Computed values

formula  system  functional  remark  C 1s binding energy (referenced to the vacuum level of the adsorbate-free surface, calibrated to one measured line) [eV]
hydroxylated w-ZnO(0001) with a bridging OH coverage of 5.6 nm⁻²  C atom (bonded to O and 2 C, and to O of the surface) of intact adsorbed hexafluoroacetylacetone (enol), areal coverage of 0.92 per square nanometer  PBEsol ΔSCF on r2SCAN+rVV10 geometries  its lab check passed, but had no case like this; the slab has an unscreened polarization field; the slab's own field lowers the top's lines by roughly 0.2 eV against the substrate's; a bond of the surface opens  291.45